Calculated properties

1. monoclinic hafnium(IV) oxide (P21/c), complex formed by Ca at the Hf position and Li in an interstitial position, charge 0, spin 1/2, about C1 symmetry, nucleus: Hf with 7 O at 2.05 to 2.20 Å, 3.52 Å from the atom with the most spin: HSE06 (remark: this charge is never the stable one; the isotropic part lacks core polarization) principal ¹⁷⁷Hf hyperfine value (smallest in size) -8.09 MHz, principal ¹⁷⁷Hf hyperfine value (middle in size) -8.99 MHz, principal ¹⁷⁷Hf hyperfine value (largest in size) -9.79 MHz
2. hafnium(IV) silicate (HfSiO4) (I41/amd), Ti at the Hf position, charge +1, spin 1/2, about C1 symmetry, nucleus: Hf with 8 O at 2.06 to 2.32 Å, 2.13 Å from the atom with the most spin: HSE06 (remark: the isotropic part lacks core polarization) principal ¹⁷⁷Hf hyperfine value (smallest in size) -17.0 MHz, principal ¹⁷⁷Hf hyperfine value (middle in size) -18.1 MHz, principal ¹⁷⁷Hf hyperfine value (largest in size) -19.5 MHz
3. hafnium zirconate (HfZrO4) (Pc), complex formed by Ga at the Hf position and H in an interstitial position, polar orthorhombic phase, Hf and Zr in alternate (001) planes, charge +1, spin 1/2, about C1 symmetry, nucleus: Hf with 7 O at 2.02 to 2.23 Å, 2.02 Å from the atom with the most spin: HSE06 (remark: a lower, rearranged state exists; the isotropic part lacks core polarization) principal ¹⁷⁷Hf hyperfine value (smallest in size) -24.5 MHz, principal ¹⁷⁷Hf hyperfine value (middle in size) -25.9 MHz, principal ¹⁷⁷Hf hyperfine value (largest in size) -27.1 MHz